SrGdF5 in P4/mmm
functional: DSH
largest single-site spin moment (m_max): 6.911 Bohr magnetons

monoclinic C6H4BrNO3 in P21/c, at 2 GPa
functional: optB88-vdW
calculated minimum direct energy gap: 1.469 eV